Within r2SCAN+D3(BJ)-ATM, the neutral zinc vacancy (V_{Zn}) (site 3 of 3) in S2 Se3 Te1 Zn6 [P-4m2, #115] (24-atom cell, from the pure elements) is found to have a defect formation energy of 3.9 eV. Within r2SCAN, a neutral In vacancy in Sc3CoIn2 [P4/mmm] (24-atom cell, from the pure elements) is found to have a defect formation energy of 2.1 eV. A neutral Ni-on-Ti antisite in TiCo2NiSi2 [Pmn21] (24-atom cell, from the pure elements) was studied in PBEsol, where its defect formation energy equals 1.1 eV. Within PBEsol, a neutral In-on-Ga antisite (site 2 of 2) in In3Ga2Al2As7 [P1] (28-atom cell, from the pure elements) is found to have a defect formation energy of 0.3 eV. Within HSE06, the neutral hydrogen interstitial (H_{i}) in Cu1 Rh4 Sb3 Sr2 [P-4m2, #115] (30-atom cell, from the pure elements) (remark: doubtful: it includes the strain energy of another functional's geometry) is found to have a defect formation energy of -0.2 eV. Within LDA, a neutral antimony antisite on the arsenic site (Sb_{As}) (site 2 of 4) in As4 Ga8 P1 Sb3 [Cm, #8] (32-atom cell, from the pure elements) (remark: doubtful: it includes the strain energy of another functional's geometry) is found to have a defect formation energy of 0.3 eV. The neutral copper vacancy (V_{Cu}) in Cu2 Pt3 [P4/m, #83] (30-atom cell, Pt-rich) was studied in PET-MAD-S 1.6 (machine-learned potential), where its defect formation energy equals 1.0 eV. Within OFR2, a neutral Ca-on-Rh antisite in Ca2RhIn3 [R-3m] (24-atom cell, from the pure elements) (remark: doubtful: it includes the strain energy of another functional's geometry) is found to have a defect formation energy of 0.5 eV. A neutral H interstitial in Ca3Mg7Zn2 [C2/m] (36-atom cell, from the pure elements) was studied in HSE06 (remark: doubtful: it includes the strain energy of another functional's geometry), where its defect formation energy equals -0.3 eV. A neutral O vacancy (site 3 of 3) in CaMg3O4 [Pmmm] (32-atom cell, from the pure elements) was studied in SevenNet-l3i5 (machine-learned potential), where its defect formation energy equals 7.0 eV. The neutral zinc vacancy (V_{Zn}) (site 6 of 7) in S2 Se5 Zn7 [Cm, #8] (42-atom cell, from the pure elements) was studied in r2SCAN, where its defect formation energy equals 4.3 eV. A neutral hafnium antisite on the aluminum site (Hf_{Al}) in Al2 Ga1 Hf1 [I4/mmm, #139] (36-atom cell, from the pure elements) was studied in PET-OMat-S (machine-learned potential), where its defect formation energy equals 1.0 eV.